According to r2SCAN+D4, Pt3Te (I4/mmm) has a density of 15.31 g/cm³, an energy above competing phases of 76 meV/atom and a states at Fermi level of 0.80 per eV per atom.

At the r2SCAN+U level, layered LiCrO2 (R-3m) shows a density of 4.33 g/cm³ and an energy above competing phases of -139 meV/atom.

According to r2SCAN+rVV10, CsRb3Sn4I12 (Im-3) has a density of 4.39 g/cm³ and a cohesive energy of 2.74 eV/atom.

According to r2SCAN+rVV10, Bi4Si3S12 (I-43d) has a density of 4.65 g/cm³, an energy above competing phases of 139 meV/atom and a cohesive energy of 3.70 eV/atom.